{"compound": "MnFePdNi₅", "space_group": "P4/mmm", "method": "DFT (LDA)", "largest local spin magnetic moment μ_spin [μB]": 3.266}
{"compound": "Mg₂ZnO₃", "space_group": "P-3m1", "system": "+2% equibiaxial strain in (0001), other strain components zero", "method": "BLYP", "ΔE vs. the undeformed cell [meV per atom]": 7.872, "mean in-plane stress (negative in compression) [GPa]": 4.764}
{"compound": "Mn₆AgZnN₂", "space_group": "P4/mmm", "system": "+2% [110] uniaxial strain", "method": "RPBE", "density of states within about 0.2 eV of the Fermi energy [states/eV per atom]": 0.809, "spin polarization near the Fermi level [%]": -4.53, "largest local spin magnetic moment μ_spin [μB]": 3.035}
{"compound": "ordered Mg₀.₅Zn₀.₅Se", "space_group": "Cm", "method": "DFT-r2SCAN", "effective mass of electrons [m₀]": 0.18}